| compound | symmetry | system | theory | Seebeck coefficient at 600 K (doping 1e+18 per cm³) [μV/K] | Seebeck coefficient at 600 K (doping 1e+19 per cm³) [μV/K] | Seebeck coefficient at 600 K (doping 1e+20 per cm³) [μV/K] | Seebeck coefficient at 600 K (doping 1e+21 per cm³) [μV/K] |
|---|---|---|---|---|---|---|---|
| yttrium nitride | P6₃/mmc, no. 194 | electrons in the conduction band | r2SCAN + spin-orbit coupling | -532 | -335 | -154 | -44 |
| BaSr₂Si₃O₉ | P-1, no. 2 | holes | HSE06 + spin-orbit coupling | 721 | 522 | 323 | 110 |
| Zn₄P₆N₁₂Te | I-43m, no. 217 | electrons in the conduction band | r2SCAN + spin-orbit coupling | -672 | -474 | -279 | -111 |
| BaSiTe₃ | P-1, no. 2 | holes | HSE06 + spin-orbit coupling | 604 | 408 | 225 | 76 |